Calculated properties

We ran PBEsol on the point defect Zn_Ag in AgCu6 (R-3) (sublattice concentration 1/4) and found that its density of states within about 0.4 eV of the Fermi energy is 0.297 states/eV per atom.
When Ag3Al5 (P2/m) is calculated with r2SCAN+rVV10, the density of states within about 0.4 eV of the Fermi energy is 0.291 states/eV per atom.
When rock-salt cadmium monoxide is calculated with rMS-RPBEl, the density of states within about 0.4 eV of the Fermi energy is 0.296 states/eV per atom.
When CaFe2SiP (I4mm) is calculated with LDA, the density of states within about 0.4 eV of the Fermi energy is 0.775 states/eV per atom.
When CuMn2Sn2 (Pmma) is calculated with TPSS, the density of states within about 0.4 eV of the Fermi energy is 0.626 states/eV per atom, the spin polarisation in the vicinity of the Fermi level is -22.91 % and the maximum local spin moment is 2.982 Bohr magnetons.
When Ag substituting for Ti in TiCoSi (P-62m) (1 in 9) is calculated with rev-vdW-DF2 (remark: doubtful: the average over energy may be far from the value at the Fermi level itself, and can even change the other way), the density of states within about 0.4 eV of the Fermi energy is 0.742 states/eV per atom.
When La3YSi4 (Amm2) is calculated with r2SCAN, the density of states within about 0.4 eV of the Fermi energy is 0.652 states/eV per atom, the modulus of rigidity (Hill average) is 50.91 GPa, the E_VRH is 123.7 GPa, the E_mix (ref. LaSi and YSi, both Cmcm) is 9.751 meV/atom, the Hill-averaged Poisson ratio is 0.215 and the isotropic aggregate VP is 5.220 km s⁻¹.
When SrYPt2Ga2 (C2/m) is calculated with PBEsol, the density of states within about 0.4 eV of the Fermi energy is 0.588 states/eV per atom.
When the point defect O_i^0 in Ca2RhPt3 (R-3m) (simulation box of 24 atoms) is calculated with LDA, the density of states within about 0.4 eV of the Fermi energy is 0.529 states/eV per atom.
We ran r2SCAN+SOC on Zn substituting for V in L10 VIr (P4/mmm) (1 in 16) and found that its density of states within about 0.4 eV of the Fermi energy is 1.020 states/eV per atom.
We ran r2SCAN on the point defect C_S (site 2 of 2) in Y6As2PS3 (P-1) (sublattice concentration 1/9) and found that its density of states within about 0.4 eV of the Fermi energy is 0.260 states/eV per atom.
We ran r2SCAN on the point defect Ba_Sr in Sr2Pd3 (C2/c) (sublattice concentration 1/12) and found that its density of states within about 0.4 eV of the Fermi energy is 0.281 states/eV per atom.
We ran HSE06 on the point defect Ni_Ga^0 in NiZnGa (P42/mmc) (simulation box of 24 atoms) and found that its density of states within about 0.4 eV of the Fermi energy is 0.327 states/eV per atom.
We ran vdW-DF on Cr5Ir4 (I4/mmm) and found that its density of states within about 0.4 eV of the Fermi energy is 1.269 states/eV per atom.
When Sb substituting for Sn in TiSn2S6 (P-31m) (25% Sb) is calculated with LDA+SOC, the density of states within about 0.4 eV of the Fermi energy is 0.266 states/eV per atom.
When Fe6Al2B (P-62m) is calculated with PBEsol, the density of states within about 0.4 eV of the Fermi energy is 0.727 states/eV per atom, the spin polarisation in the vicinity of the Fermi level is -28.69 % and the maximum local spin moment is 2.218 Bohr magnetons.
When Ba2Au6Ge3 (P-62m) is calculated with r2SCAN, the density of states within about 0.4 eV of the Fermi energy is 0.377 states/eV per atom.
We ran SCAN on the point defect V_Mg^0 (9-fold site) in Mg8Pd2Sn3 (Cmmm) (simulation box of 26 atoms) and found that its density of states within about 0.4 eV of the Fermi energy is 0.348 states/eV per atom.
When the point defect In_Zn in Zr2AuZn (I4/mmm) (sublattice concentration 1/8) is calculated with r2SCAN, the density of states within about 0.4 eV of the Fermi energy is 0.914 states/eV per atom.
When Ca2Zn3Ge (Pmc21) is calculated with vdW-DF2, the density of states within about 0.4 eV of the Fermi energy is 0.386 states/eV per atom.
We ran r2SCAN on Pd2Au3AgIn3 (P-62m) and found that its density of states within about 0.4 eV of the Fermi energy is 0.335 states/eV per atom.
When the point defect Cu_W in inverse trirutile WV2O6 (sublattice concentration 1/4) is calculated with PBEsol, the density of states within about 0.4 eV of the Fermi energy is 0.480 states/eV per atom, the spin polarisation in the vicinity of the Fermi level is 54.56 %, the net μ_spin per cell is 10.52 Bohr magnetons and the maximum local spin moment is 1.187 Bohr magnetons.
We ran r2SCAN on Tl substituting for Al in AuAl (Pnma) (25% Tl) and found that its density of states within about 0.4 eV of the Fermi energy is 0.250 states/eV per atom.
We ran HSE06 on a neutral C vacancy (site 2 of 2) in TaV5C6 (C2/m) (36-atom cell) and found that its density of states within about 0.4 eV of the Fermi energy is 0.399 states/eV per atom.